Computed values

formula & space group & case & functional & result \\
\hline
NbNi$_{8}$ & I4/mmm & +1.5% (100) biaxial strain & DFT-r2SCAN & calculated E$_{gap}$ 0.00 eV \\
NbWSe$_{4}$ & Pm & - & DFT-r2SCAN & near-Fermi-level density of states (DOS, window half-width ≈ 0.2 eV) 0.444 states/eV per atom \\